Simulation summary

At the DFT-r2SCAN level, SrCaAg2 (space group Pmma) shows a net magnetic moment of 0.00 μB/atom. At the r2SCAN+rVV10 level, MnIn<sub>36</sub>Te<sub>18</sub>Se<sub>17</sub> (space group P3m1, #156) shows a net magnetic moment of 0.00 μB/atom. At the r2SCAN+rVV10 level, Mn<sub>2</sub>Ni (space group Pnma, #62) shows a net magnetic moment of 0.00 μB/atom. At the DFT-HSE06 level, TiSn<sub>2</sub>O<sub>6</sub> (space group P4<sub>2</sub>/mnm, #136) shows a net magnetic moment of 0.00 μB/atom. According to DFT-HSE06, Cu<sub>2</sub>SiTe<sub>3</sub> (space group Imm2, #44) has a net magnetic moment of 0.00 μB/atom. According to r2SCAN+rVV10, GeSi<sub>2</sub>S<sub>6</sub> (space group C2/c, #15) has a net magnetic moment of 0.00 μB/atom. At the DFT-r2SCAN level, Ca<sub>3</sub>CoMnO<sub>6</sub> (space group R-3c, #167) shows a net magnetic moment of 0.00 μB/atom. At the DFT-HSE06 level, orthorhombic Sr<sub>2</sub>Si shows a net magnetic moment of 0.00 μB/atom. At the optB88-vdW level, α-GaGeTe shows a net magnetic moment of 0.00 μB/atom. At the DFT-r2SCAN level, NbSi<sub>31</sub> (space group Cm, #8) (remark: the magnetic order is undecided) shows a net magnetic moment of 0.03 μB/atom. At the DFT-r2SCAN level, Mn3Ru (space group Cmcm) shows a net magnetic moment of 0.97 μB/atom. At the DFT-r2SCAN level, Bi<sub>15</sub>PtV<sub>16</sub>O<sub>64</sub> (space group I-4m2, #119) (remark: the magnetic order is undecided) shows a net magnetic moment of 0.01 μB/atom.